* monoclinic La3Sn4Sr2 [P2_1/c]: r²SCAN magnetisation 0.035 T, spin polarisation at Fermi level 55 %
* monoclinic Br2Cs4FH [P2/m]: r2SCAN+SOC valence spin splitting 0.00 meV, valence spin splitting coefficient α 0.00 eV Å, conduction spin splitting 0.00 meV, conduction spin splitting coefficient α 0.00 eV Å
* monoclinic Ni3Pt2Ti4 [C2/m]: r²SCAN formation energy -0.6 eV per atom
* monoclinic Ca2Pt4Y3 [P2_1/c]: r²SCAN states at Fermi level with spin-orbit coupling 0.54 per eV per atom, cohesive energy with spin-orbit coupling 5.22 eV/atom